DFT results

With r2SCAN, we obtain for Mg2Rh5ZnAs2 (P4/mbm, tetragonal) an average Mg Bader charge of 1.65 e, an average Rh Bader charge of -0.63 e, an average Zn Bader charge of 0.29 e and an average As Bader charge of -0.22 e.

With r2SCAN, we obtain for Nb2CuGa (P4/mmm) a 4p-projected electron count per Ga site in the occupied bands of 2.4 and a DOS-weighted average of E − EF over occupied Ga 4p states of -3.11 eV.

With r2SCAN, we obtain for LaRh2GeSb (P4/nmm, tetragonal) an absorptive part of the interband relative permittivity at 3 eV of 9.6 and an absorptive part of the interband relative permittivity at 5 eV of 7.1.

With HSE06, we obtain for ThTa4O12 (I4/mmm) a calculated smallest valence-to-conduction band separation at the same k-point of 3.63 eV, a calculated E_gap with SO coupling of 3.47 eV and a calculated min. direct gap (incl. SOC) of 3.57 eV.

With r2SCAN, we obtain for ZrFeIr (Imma, orthorhombic) a stiffness coefficient c44 of 105 GPa, a stiffness coefficient c55 of 94.6 GPa and a stiffness coefficient c66 of 71.4 GPa.

With r2SCAN, we obtain for Cu2ZnSiTe2S2 (Fmm2, orthorhombic) a bulk modulus B0 of 67 GPa.

Calculations on LiNpSn2Cl8 (P-1) with r²SCAN+rVV10 yield a cell volume per atom of 27.7 Å³/atom.

Calculations on La2SeS (P4/mmm, tetragonal) with r²SCAN+rVV10 yield a density of states at the Fermi level of 0.60 per eV per atom.

With r²SCAN+U, we obtain for SrEu2NpO6 (C2/m) a plasma energy ħω_p of 0.21 eV, an rms electron group velocity at EF of 0.14 ×10⁵ m/s, an electrical resistivity times electron MFP of 169 ×10⁻¹⁶ Ω m², a minimum plasma energy ħω_p of 0.16 eV, a ħω_p (max) of 0.26 eV and a figure of merit ρλ along the optimal transport axis of 118 ×10⁻¹⁶ Ω m².

With r2SCAN, we obtain for La2PdSn (Amm2, orthorhombic) a 5d-projected electron count per La site in the occupied bands of 2.0, a DOS-weighted average of E − EF over occupied La 5d states of -1.75 eV, a 4f-projected electron count per La site in the occupied bands of 0.1, a DOS-weighted average of E − EF over occupied La 4f states of -1.35 eV, a 4d-projected electron count per Pd site in the occupied bands of 9.3 and a DOS-weighted average of E − EF over occupied Pd 4d states of -3.01 eV.

With r²SCAN+U, we obtain for MnTi3Sn2(PO4)6 (R3, rhombohedral) a valence-band effective DOS at 300 K of 1.7e+21 cm⁻³, an energy separation to the next valence band of the same spin of 0.00 eV and an absolute energy difference between the majority- and minority-spin VBMs of 1.13 eV.

With r2SCAN, we obtain for ZnGa2Al4 (R-3m, rhombohedral) an unscreened free-electron (Drude) plasma energy of 10.78 eV, a lowest-energy plasmon of 14.89 eV, a localized surface plasmon resonance quality factor −ε1/ε2 at 633 nm of 2.2, an αs (opaque sample) of 9 %, a daylight transmittance of a 10 nm film of 8 % and a width of the hyperbolic frequency range of 0.00 eV.

Calculations on Pu3PN3 (R-3, rhombohedral) with r2SCAN yield a me* in the ab plane of 4.2 m0 and an effective electron mass in the c direction of 2.3 m0.

Calculations on GdRh3Si2 (P6/mmm, hexagonal) with r2SCAN yield a cell volume per atom of 16.0 Å³/atom.

Calculations on Ba5Pu2O12 (P-1) with r2SCAN yield a magnetic moment per atom of 0.00 μB per atom.

Calculations on SrMg7Ag5 (Imm2, orthorhombic) with r2SCAN yield a density of states at the Fermi level of 0.43 per eV per atom.

With r²SCAN+U, we obtain for CaCoF5 (C2/c) a magnetic moment per atom of 0.00 μB per atom.

With r2SCAN, we obtain for La4In2C (I41/amd) a minimum lanthanum–carbon bond distance d_min of 2.50 angstrom and a shortest In–In distance of 3.56 angstrom.

Calculations on Mg5Pt4Ge (P4/mmm) with r2SCAN yield a real part of the relative permittivity at 633 nm of -19 and an Im(ε) at 633 nm of 15.

Calculations on C26H16CuN4O4 (P-1, triclinic) with r²SCAN+rVV10 yield a 2p-projected electron count per C site in the occupied bands of 2.6, a barycentre of the filled part of the C 2p band referenced to the valence band edge Ev of -5.16 eV, a 2p-projected electron count per O site in the occupied bands of 4.7 and a barycentre of the filled part of the O 2p band referenced to the valence band edge Ev of -3.42 eV.

With r²SCAN+rVV10, we obtain for ReBr4 (C2/m) a Vzz at the Re nucleus of -29.3 ×10²¹ V/m², a rhenium electric field gradient (EFG) asymmetry parameter of 0.35, a size of the Re NMR quadrupolar coupling CQ of 1375 MHz and a highest nuclear quadrupole resonance frequency of rhenium of 403 MHz.

With r2SCAN, we obtain for Y3ScSe4 (Cmmm, orthorhombic) a density of states at the Fermi level of 0.52 per eV per atom.

With r2SCAN, we obtain for Ti2Co3In (P-3m1) a Vzz at the In nucleus of 1.23 ×10²¹ V/m², an indium electric field gradient (EFG) asymmetry parameter of 0.00, a size of the In NMR quadrupolar coupling CQ of 22.9 MHz and a highest nuclear quadrupole resonance frequency of indium of 3.82 MHz.

With r2SCAN, we obtain for TaW4Si10 (I4/mmm, tetragonal) (remark: metallic, and in good metals electrons carry most of the heat) a Pugh's ductility index (B/G) of 1.17, a longitudinal sound velocity vL of 7.05 km s⁻¹, a transverse wave speed cT of 4.46 km s⁻¹, a Debye sound velocity vD of 4.90 km s⁻¹, a Debye temperature of 611 K and a minimum lattice thermal conductivity of 1.6 W/m·K.

Calculations on D022-TiGa3 (I4/mmm, tetragonal) with r2SCAN yield a R(450 nm) of 59 %, a R(550 nm) of 54 %, a R(633 nm) of 51 % and a R(650 nm) of 50 %.

Calculations on Cs2TiTeS2 (Cmcm) with r²SCAN+rVV10 yield an average Cs Bader charge of 0.78 e, an average Ti Bader charge of 1.76 e, an average Te Bader charge of -1.06 e and an average S Bader charge of -1.13 e.

With r²SCAN+U+rVV10, we obtain for Tl5MnCl8 (Cmmm) an average Tl Bader charge of 0.75 e, an average Mn Bader charge of 1.62 e and an average Cl Bader charge of -0.67 e.

With r²SCAN+rVV10, we obtain for Rb2HfBr2Cl4 (I4/mmm) a convex hull distance ΔE_hull of 3 meV/atom, an atomisation energy per atom of 4.03 eV/atom, a ρ of 4.04 g/cm3 and a formation enthalpy with spin-orbit coupling of -2.191 eV/atom.

With r2SCAN, we obtain for Ir2ZnSn (I4/mmm, tetragonal) a partial DOS of Ir 5d states at EF per eV and Ir atom of 0.32, a partial DOS of Zn 3d states at EF per eV and Zn atom of 0.011, a partial DOS of Sn 5s states at EF per eV and Sn atom of 0.029 and a partial DOS of Sn 5p states at EF per eV and Sn atom of 0.15.

With r2SCAN, we obtain for Nb3C2P (P63/mmc) an absorptive part of the interband relative permittivity at 0.5 eV of 91, an absorptive part of the interband relative permittivity at 0.75 eV of 61, an absorptive part of the interband relative permittivity at 1 eV of 51, an absorptive part of the interband relative permittivity at 1.25 eV of 44, an absorptive part of the interband relative permittivity at 1.5 eV of 33 and an absorptive part of the interband relative permittivity at 2 eV of 25.

Calculations on Ti6Ni16Si7 (Fm-3m, cubic) with r2SCAN (remark: metallic, and in good metals electrons carry most of the heat) yield a Pugh's ductility index (B/G) of 1.86, a longitudinal sound velocity vL of 7.30 km s⁻¹, a transverse wave speed cT of 4.09 km s⁻¹, a Debye sound velocity vD of 4.55 km s⁻¹, a Debye temperature of 596 K and a minimum lattice thermal conductivity of 1.7 W/m·K.

Calculations on BaHg2ZnF8 (P2/m, monoclinic) with r2SCAN yield an effective mass of holes in the [101] direction of 2.6 m0, a b-axis hole mass mh,b of 3.3 m0 and a hole effective mass along a direction 10° from [10−1] of 6.9 m0.